formula  space group  functional  result  experiment
Li4MgGa  P6/mmm  DFT-r2SCAN  volume 17.1 A^3/atom  -
MnSbO₂(PO₄)  #60  r2SCAN+U  electron effective mass mn* (density of states) 0.50 m0; effective conduction band density of states (300 K) 8.8e+18 per cm³; gap to the next-higher conduction band in the same spin channel 0.11 eV; effective mass of holes 14 m0; hole DOS effective mass 17 m0; NV (300 K) 1.8e+21 per cm³  -
MgScO(BO₃)  #62  DFT-r2SCAN  energy above hull (E_hull) 0.0 meV/atom; cohesive energy 6.55 eV atom⁻¹; mass per unit volume 3.35 g/cm³  density = 3.325 g/cm³ (warwickite, X-ray diffraction)
TaFeIrZn  #216  DFT-r2SCAN  5d-projected local density of states at the Fermi level per eV per tantalum atom 0.28; 3d-projected local density of states at the Fermi level per eV per iron atom 1.78; 5d-projected local density of states at the Fermi level per eV per iridium atom 0.42; 3d-projected local density of states at the Fermi level per eV per zinc atom 0.021  -
Ag₃BiS₃  #161  DFT-r2SCAN  energy separation between the two highest valence bands 0.98 eV  -
Rb₂Cr₂UO₁₀  #2  DFT-r2SCAN  bulk modulus B 19 GPa  -
KTlPuBr₆  #163  r2SCAN+U  EFG tensor eigenvalue Vzz for K 0.58 ×10²¹ V/m²; (Vxx − Vyy)/Vzz at the K site 0.00; absolute value of the nuclear quadrupole coupling constant of potassium 0.848 MHz; position of the highest-frequency peak in the potassium NQR spectrum 0.424 MHz; EFG tensor eigenvalue Vzz for Tl 3.14 ×10²¹ V/m²; (Vxx − Vyy)/Vzz at the Tl site 0.00  -
Ca10AlTi8TaSi10O50  P-1  r2SCAN shifted to the HSE06 gap  n(589 nm) at 23° from the a axis 1.90; index of refraction at 589 nm almost perpendicular to the ab-plane 1.91; refractive index at 589 nm for light polarized along b 2.06  -
LaCo₆Si₄  #187  DFT-r2SCAN  volume 12.6 A^3/atom  -
Ti₂RhSn  #123  DFT-r2SCAN  Fermi-level density of states g(EF) in the presence of SOC 0.59 per eV per atom  -
TiNiRhSn  F-43m  DFT-r2SCAN  CIE L* 75; CIE a* 4; b* value -1; chroma in the CIE L*a*b* colour space 4  -
Y₃Ni₂Rh₂Si₄  #71  DFT-r2SCAN  Y 4d orbital occupancy per atom 2.1; centre of gravity of the occupied Y 4d states with respect to the Fermi energy -2.57 eV; Ni 3d orbital occupancy per atom 8.9; centre of gravity of the occupied Ni 3d states with respect to the Fermi energy -2.00 eV; Rh 4d orbital occupancy per atom 8.4; centre of gravity of the occupied Rh 4d states with respect to the Fermi energy -3.30 eV  -
ZrTaCo2  Amm2  DFT-r2SCAN  real part of the dielectric function at 633 nm 4.0; ε2 at 633 nm 27  -
MnV2Cl6  C2/m  DFT-HSE06  theoretical Eg (direct) 3.68 eV  -
HfNb5C4  C2/m  DFT-r2SCAN  stiffness coefficient c11 407 GPa; stiffness coefficient c12 125 GPa; stiffness coefficient c13 162 GPa; stiffness coefficient c22 450 GPa; stiffness coefficient c23 148 GPa; stiffness coefficient c33 384 GPa  -
CrMnFeGa  #119  DFT-r2SCAN  Cr local moment -3.16 μB; Mn local moment 3.30 μB; Fe local moment 2.44 μB; Ga local moment -0.08 μB  -
C₉H₁₆B₉NO  #2  r2SCAN+rVV10  volume 8.8 A^3/atom  -
La₂MgAg₃Sn₄  #115  DFT-r2SCAN  absolute value of the nuclear quadrupole coupling constant of magnesium 3.65 MHz; position of the highest-frequency peak in the magnesium NQR spectrum 1.10 MHz  -
HfCo2SiB  I4mm  DFT-r2SCAN  imaginary part of the interband dielectric function at 3 eV 11; imaginary part of the interband dielectric function at 5 eV 9.4  -
SrLa2RhO6  P21/c  DFT-r2SCAN  O 2p orbital occupancy per atom 4.9; VBM-referenced center of mass of the occupied O 2p partial DOS -2.97 eV  -
Au6AlGe  I4/mmm  DFT-r2SCAN  absolute value of the nuclear quadrupole coupling constant of germanium 29.0 MHz; position of the highest-frequency peak in the germanium NQR spectrum 4.84 MHz  -
Ga₂AsSe₄  #126  r2SCAN+rVV10  volume 24.9 A^3/atom  -
K₃Y₂USe₆  #12  r2SCAN+rVV10  Se 4p orbital occupancy per atom 4.9; VBM-referenced center of mass of the occupied Se 4p partial DOS -3.46 eV  -
Na₂GdOsO₆  #12  DFT-r2SCAN  volume 12.9 A^3/atom  -